formula & space group & theory & result \\
\hline
Mg$_3$WN$_4$ & Fmm2 & r²SCAN+rVV10 & mass per unit volume 6.31 g/cm3; energy relative to the most stable decomposition products 115 meV per atom; crystal binding energy relative to isolated atoms 5.12 eV/atom \\
Co$_3$RhGe$_4$ & R3 & DFT (r2SCAN) & mass per unit volume 9.32 g/cm3; energy relative to the most stable decomposition products 105 meV per atom; crystal binding energy relative to isolated atoms 4.51 eV/atom; D(E$_F$) 0.22 per eV per atom \\
MgRhH$_2$ & P4/mmm & DFT (r2SCAN) & mass per unit volume 5.80 g/cm3; energy relative to the most stable decomposition products -15 meV per atom; crystal binding energy relative to isolated atoms 3.36 eV/atom; D(E$_F$) 0.14 per eV per atom \\
Li3Br3(ClO2)2 & P2 & r²SCAN+rVV10 & mass per unit volume 2.55 g/cm3; energy relative to the most stable decomposition products 232 meV per atom; crystal binding energy relative to isolated atoms 2.73 eV/atom \\